Simulation summary

- chalcopyrite BeSiAs2, Al replacing Be: r2SCAN with HSE06 band edges (+1/0) thermodynamic transition level above the valence band edge 1.62 eV, (+1/0) thermodynamic transition level below the conduction band edge 0.04 eV